Computed values

compound  case  method  remark  surface energy γ [J/m2]
orthorhombic LiInSe₂(010)  t_film = 4.3 Å  PBEsol+D3  doubtful: it includes the strain energy of another functional's geometry  0.51